1. BaAg4La (F-43m): PET-OMat-S (machine-learned potential) isotropic aggregate VP 2.613 km s⁻¹, transverse acoustic velocity vT in polycrystalline form 0.888 km s⁻¹, elastic-constant Debye temperature TD 102.4 K
2. CaSiP2O8 (C2/m): MACE-MPA-0 (machine-learned potential) (remark: without LO-TO splitting) maximum zone-center phonon frequency (no LO-TO splitting) 1170 cm-1
3. ordered Rb₀.₅K₀.₅F (No. 225): DFT (PBEsol) lowest optical phonon frequency at Γ (imaginary shown as negative) 122.7 cm-1
4. Ca₂AgPt₃ (No. 166): HISS lowest optical phonon frequency at Γ (imaginary shown as negative) 62.42 cm-1
5. InGaO₃ (No. 36), uniaxial strain ∥ [100]: -0.75%: HSE06+D3(BJ) calculated minimum direct band gap 3.519 eV, strain energy per atom 0.461 meV per atom, uniaxial stress (+ tensile, − compressive) -1.632 GPa [lab value: unstrained InGaO3 (β-Ga2O3 type, C2/m): band gap 3.3 eV (approximate)]
6. ordered Zr₀.₅Ti₀.₅Se₁.₅Te₀.₅ (No. 156): r2SCAN+rVV10 (remark: without LO-TO splitting) maximum zone-center phonon frequency (no LO-TO splitting) 291 cm-1
7. TaW₂Mo (No. 216): DFT-LDA cell volume per atom 15.6 Å³/atom
8. SrTaP₂O₈ (No. 12), (001) in-plane biaxial strain of -1%: DFT (PBEsol) (remark: without LO-TO splitting) maximum zone-center phonon frequency (no LO-TO splitting) 1175 cm-1